Crystal, System, Functional, Remark, Result
low-density amorphous InGaZnO4 (5.24 g/cm³), "In atom (bonded to 4 O; 3.10 Å from the defect) at an O vacancy (charge +2; the missing O was bonded to 2 In, 1 Ga and 1 Zn; nearest metals Zn at 1.9 Å, Ga at 2.0 Å, In at 2.3 Å, In at 3.1 Å and In at 3.6 Å)", LAK on r2SCAN geometries, "such values missed their lab check, which had only other elements; a learned potential made the glass; includes a lasting rearrangement of the glass", nuclear quadrupole interaction constant C_Q(¹¹⁵In) -190 MHz
"indium gallium oxide (amorphous, 3 In per 1 Ga)", "In atom (bonded to 6 O; 3.60 Å from the defect) at an O vacancy holding one H (charge -1; as H on metal; the missing O was bonded to 4 In; nearest metals Ga at 1.6 Å, In at 2.2 Å, In at 2.3 Å, In at 2.6 Å and In at 3.7 Å)", HSE06 on r2SCAN geometries, "such values missed their lab check, which had only other elements; a learned potential made the glass; it may ionize in a larger cell; metals trap two of the electrons, and in HSE06 such forms are almost never as stable as charge +1", nuclear quadrupole interaction constant C_Q(¹¹⁵In) 217 MHz
a-In–Ga–Zn–O with cation ratio In:Ga:Zn = 5:1:6, "In atom (bonded to 5 O; to 6 O without the defect; 2.25 Å from the defect) at an O vacancy (charge +2; the missing O was bonded to 4 In; nearest metals In at 1.8 Å, In at 2.2 Å, In at 2.2 Å, In at 2.8 Å and In at 3.6 Å)", LAK on r2SCAN geometries, "such values missed their lab check, which had only other elements; a learned potential made the glass; includes a lasting rearrangement of the glass", nuclear quadrupole interaction constant C_Q(¹¹⁵In) 166 MHz
a-In–Ga–Zn–O with cation ratio In:Ga:Zn = 10:1:1, "In atom (bonded to 5 O at 2.07 to 2.24 Å), defect-free quenched configuration #1", DFT (r2SCAN), "such values missed their lab check, which had only other elements; a learned potential made the glass", nuclear quadrupole interaction constant C_Q(¹¹⁵In) 115 MHz; quadrupole asymmetry parameter η 0.66
a-In–Ga–Zn–O with cation ratio In:Ga:Zn = 5:1:3, "In atom (bonded to 5 O and 1 H; to 6 O without the defect; 2.16 Å from the defect) at an O vacancy holding two H (charge +2; as one H on metal and a hydroxyl; the missing O was bonded to 3 In and 1 Zn; nearest metals In at 2.0 Å, In at 2.5 Å, In at 2.6 Å, Zn at 2.6 Å and In at 3.6 Å)", DFT (r2SCAN), "such values missed their lab check, which had only other elements; a learned potential made the glass", nuclear quadrupole interaction constant C_Q(¹¹⁵In) 185 MHz; quadrupole asymmetry parameter η 0.69
"indium gallium oxide (amorphous, 2 In per 1 Ga)", "In atom (bonded to 6 O; 3.58 Å from the defect) at interstitial H (charge +1; as a hydroxyl; nearest metals In at 2.6 Å, In at 2.6 Å, In at 2.9 Å, In at 3.2 Å and Ga at 3.4 Å)", LAK on r2SCAN geometries, "such values missed their lab check, which had only other elements; a learned potential made the glass", nuclear quadrupole interaction constant C_Q(¹¹⁵In) -314 MHz
"indium gallium oxide (amorphous, 1 In per 1 Ga)", "In atom (bonded to 5 O; 3.43 Å from the defect) at an O vacancy (charge +2; the missing O was bonded to 2 In and 1 Ga; nearest metals Ga at 2.5 Å, In at 2.5 Å, In at 2.6 Å, Ga at 2.7 Å and In at 3.4 Å)", DFT (r2SCAN), "such values missed their lab check, which had only other elements; a learned potential made the glass", nuclear quadrupole interaction constant C_Q(¹¹⁵In) 205 MHz; quadrupole asymmetry parameter η 0.19
a-In–Ga–Zn–O with cation ratio In:Ga:Zn = 2:2:1, "In atom (bonded to 4 O at 2.00 to 2.10 Å), defect-free quenched configuration #4", HSE06 on r2SCAN geometries, "such values missed their lab check, which had only other elements; a learned potential made the glass", nuclear quadrupole interaction constant C_Q(¹¹⁵In) -354 MHz
"indium zinc oxide (amorphous, 5 In per 1 Zn)", "In atom (bonded to 4 O; to 6 O without the defect; 2.73 Å from the defect) at an O vacancy (charge +2; the missing O was bonded to 3 In and 1 Zn; nearest metals Zn at 2.5 Å, In at 2.6 Å, In at 2.7 Å, In at 2.7 Å and In at 3.0 Å)", DFT (r2SCAN), "such values missed their lab check, which had only other elements; a learned potential made the glass; the sign means little, as η is near 1", nuclear quadrupole interaction constant C_Q(¹¹⁵In) 318 MHz; quadrupole asymmetry parameter η 0.93
a-In–Ga–Zn–O with cation ratio In:Ga:Zn = 2:1:1, "In atom (bonded to 6 O; to 4 O without the defect; 3.04 Å from the defect) at interstitial H (charge -1; as a hydroxyl; nearest metals Zn at 2.3 Å, In at 2.6 Å, In at 2.7 Å, In at 3.0 Å and In at 3.0 Å)", LAK on r2SCAN geometries, "such values missed their lab check, which had only other elements; a learned potential made the glass; it may ionize in a larger cell; metals trap two of the electrons, and in HSE06 such forms are almost never as stable as charge +1", nuclear quadrupole interaction constant C_Q(¹¹⁵In) -177 MHz
In2O3 in the amorphous state, "In atom (bonded to 5 O; 2.68 Å from the defect) at interstitial H (charge -1; as H on metal; nearest metals In at 1.9 Å, In at 1.9 Å, In at 2.7 Å, In at 2.7 Å and In at 3.4 Å)", HSE06 on r2SCAN geometries, "such values missed their lab check, which had only other elements; a learned potential made the glass; usually not the lowest form at this charge; includes a lasting rearrangement of the glass", nuclear quadrupole interaction constant C_Q(¹¹⁵In) 201 MHz
a-In–Ga–Zn–O with cation ratio In:Ga:Zn = 3:1:1, "In atom (neighbours O at 2.07, 2.13, 2.17 and 2.40 Å; H at 1.82 Å; nearest metal Ga at 3.13 Å; 1.82 Å from the defect) at interstitial H (charge -1; as H on metal; nearest metals In at 1.8 Å, In at 2.2 Å, Ga at 2.6 Å, In at 2.8 Å and In at 3.4 Å)", LAK on r2SCAN geometries, "such values missed their lab check, which had only other elements; a learned potential made the glass; usually not the lowest form at this charge; includes a lasting rearrangement of the glass", nuclear quadrupole interaction constant C_Q(¹¹⁵In) 351 MHz; quadrupole asymmetry parameter η 0.57
a-In–Ga–Zn–O with cation ratio In:Ga:Zn = 4:1:1, "In atom (bonded to 7 O; to 6 O without the defect; 2.88 Å from the defect) at interstitial H (charge -1; as a hydroxyl; nearest metals In at 2.4 Å, In at 2.5 Å, In at 2.8 Å, In at 2.9 Å and In at 2.9 Å)", DFT (r2SCAN), "such values missed their lab check, which had only other elements; a learned potential made the glass; it may ionize in a larger cell; metals trap two of the electrons, and in HSE06 such forms are almost never as stable as charge +1; includes a lasting rearrangement of the glass", nuclear quadrupole interaction constant C_Q(¹¹⁵In) 204 MHz; quadrupole asymmetry parameter η 0.73
"indium zinc oxide (amorphous, 1 In per 1 Zn)", "In atom (bonded to 6 O at 2.07 to 2.31 Å) (the higher in coupling of 2 such), defect-free quenched configuration #2", LAK on r2SCAN geometries, "such values missed their lab check, which had only other elements; a learned potential made the glass", nuclear quadrupole interaction constant C_Q(¹¹⁵In) 191 MHz
a-In–Ga–Zn–O with cation ratio In:Ga:Zn = 4:2:3, "In atom (bonded to 5 O at 2.08 to 2.19 Å), defect-free quenched configuration #1", LAK on r2SCAN geometries, "such values missed their lab check, which had only other elements; a learned potential made the glass", nuclear quadrupole interaction constant C_Q(¹¹⁵In) 267 MHz
amorphous In-Zn oxide (In:Zn = 1:3), "In atom (bonded to 6 O; 3.95 Å from the defect) at an O vacancy (charge 0; the missing O was bonded to 2 In and 2 Zn; nearest metals Zn at 1.6 Å, Zn at 1.8 Å, In at 1.9 Å, In at 2.8 Å and Zn at 2.9 Å)", DFT (r2SCAN), "such values missed their lab check, which had only other elements; a learned potential made the glass; the sign means little, as η is near 1", nuclear quadrupole interaction constant C_Q(¹¹⁵In) 162 MHz; quadrupole asymmetry parameter η 0.93